At the LDA+U level, ordered W0.5Mo0.5O3 (space group P4mm, tetragonal) shows a calculated gap between filled and empty levels of 0.000 eV.